{"formula": "Si→As substitution at the Pt2Si(001)/Si(001) junction interface", "case": "1.69×10¹⁴ per cm²", "xc": "hybrid DFT (HSE06)", "remark": "the contact is strongly strained; an idealized interface; the same calculation in r2SCAN failed its lab check", "energy relative to the main interface site (in place of Si, in the interior of Si) [eV]": 0.30, "energy relative to the main interface site (in place of Si, in the third atomic layer of Si) [eV]": 0.14, "energy relative to the main interface site (in place of Si, in the second atomic layer of Si) [eV]": 0.13, "energy relative to the main interface site (in place of Si, in the first atomic layer of Si) [eV]": 0.00, "energy relative to the main interface site (in place of Si, in the interior of Pt2Si) [eV]": 1.45}